LaCl3(10-10), top La atom (originally bonded to 8 Cl) carrying 2 H (the surface has 2 Cl fewer), 1.96 nm² cell by r²SCAN+rVV10 => q_Bader(La) 2.10 e, total Bader charge of the ligands -1.27 e, Δz(La), outward positive -0.24 angstrom, minimum La-surface bond length 2.82 angstrom, number of bonds still linking the La atom to the surface 6